DFT results

When a V_Ni (q = 0) center in MoPt3Ni3 (P6_3/m) (pure-element reservoirs, 28-atom supercell) is calculated with PET-OMat-S (machine-learned potential), the formation energy is 1.33 eV.
When a Ga_Fe (q = 0) center in FeCoGaSi (F-43m) (pure-element reservoirs, 32-atom supercell) is calculated with DFT (r2SCAN) (remark: doubtful), the formation energy is 1.99 eV.
We ran MS0 on a neutral N interstitial in MgPd2Zn (I4/mmm) (32-atom cell, from the pure elements) (remark: doubtful: it includes the strain energy of another functional's geometry) and found that its formation energy is 2.16 eV.
We ran MS-PBEl on a Cu_i (q = 0) center in SrAuAs (P6_3/mmc) (pure-element reservoirs, 24-atom supercell) (remark: doubtful: it includes the strain energy of another functional's geometry) and found that its formation energy is 2.28 eV.